First-principles data

crystal; case; functional; remark; Hirshfeld moment of Rh [μB]; net spin moment [μB]
single Rh atom on S-deficient freestanding monolayer 1T-ZrS₂, with a closest pair of S atoms removed from the top and bottom surfaces; in its most strongly bound position; r2SCAN+rVV10; the spin state depends on the k-mesh; 0.00; 1